Calculated properties

Q: What does DFT-r2SCAN give for Al2Zn2Ca(1 0 0) surface [I4/mmm, no. 139] (thickness t = 6.1 Å)?
A: The workfunction is 3.84 eV.

Q: What does DFT (LDA) give for Zr4Mg3(1 0 1) surface [I4/mmm, no. 139] (thickness t = 9.1 Å)?
A: The density of states within about 0.2 eV of the Fermi energy is 1.101 states/eV per atom.

Task: estimate the r²SCANh result for the neutral point defect V_S (site 1 of 5) in Pt2Sn2S7Te [Cm, no. 8] (24-site supercell).
Answer: computed widest DOS gap near the Fermi level EF 0.949 eV and computed occupied-unoccupied gap 0.949 eV

Task: estimate the GW (G₀W₀@r²SCAN) result for the point defect Cd_Mo in MoO3-II (site fraction 1/8) (remark: doubtful).
Answer: computed widest DOS gap near the Fermi level EF 1.414 eV
In experiments on undoped MoO3 (Pnma), the band gap is 2.9 eV (direct).

Q: What does DFT-r2SCAN give for SnNi2Sb(1 0 0) surface [Pmmn, no. 59] (thickness t = 11.9 Å)?
A: The density of states within about 0.2 eV of the Fermi energy is 0.563 states/eV per atom.

Q: What does DFT-r2SCAN give for the (100) surface of Y4ScS4 [I4/m] (8.4 Å film)?
A: The surface formation energy is 0.93 J/m².

Task: estimate the DFT-PBEsol result for the neutral point defect Ga_Mn (next to 4 Mn and 4 Rh) in GaRhMn2 [F-43m, no. 216] (32-site supercell) (remark: not the ground state).
Answer: density of states within about 0.4 eV of the Fermi energy 1.082 states/eV per atom, spin polarization P close to the Fermi level -24.14 %, net spin magnetisation per cell 48.12 Bohr magnetons and highest spin magnetic moment among all atomic sites 3.173 Bohr magnetons

Task: estimate the DFT-PBEsol result for the point defect Mo_Sb in CdSb2O6 [P-31m, no. 162] (site fraction 1/6).
Answer: substitution energy -0.90 eV

Q: What does MS-B86bl give for SnGe6Se2S3Te2 [Imm2, no. 44] (remark: doubtful: it includes the strain energy of another functional's geometry)?
A: The E_form is -0.08 eV per atom.

Task: estimate the DFT-r2SCAN result for a neutral Ti vacancy (15-fold site) in Ti10CuSb5 [C2] (32-atom cell, from the pure elements).
Answer: defect formation energy 1.82 eV

Q: What does PET-OMat-S (machine-learned potential) give for Ti3Pt2NiGe3 [P3m1]?
A: The compression modulus is 146 GPa.

Q: What does DFT-r2SCAN give for CdZn3S2Se2 [Amm2]?
A: The lattice parameter along the a axis is 3.996 Å, the unit cell dimension b is 7.968 Å and the cell length c is 11.33 Å.

Task: estimate the DFT-HSE06 result for Hf substituting for Sc in Sc2MnPd9 [P4/mmm] (1 in 4).
Answer: density of states within about 0.4 eV of the Fermi energy 0.475 states/eV per atom, spin polarization P close to the Fermi level -6.11 %, net spin magnetisation per cell 9.553 Bohr magnetons and highest spin magnetic moment among all atomic sites 4.540 Bohr magnetons

Q: What does optB86b-vdW give for the point defect Cd_Au (site 2 of 2) in AgAu6Mg [P-6m2, no. 187] (site fraction 1/18) (remark: doubtful)?
A: The density of states within about 0.4 eV of the Fermi energy is 0.325 states/eV per atom.

Task: estimate the DFT-HSE06 result for CoRuSc4(1 0 0) surface [I422, no. 97] (thickness t = 9.4 Å).
Answer: density of states within about 0.2 eV of the Fermi energy 0.623 states/eV per atom

Q: What does TASK give for CaBiBS4 [C2/m] (remark: doubtful)?
A: The average electron effective mass is 0.48 m_0.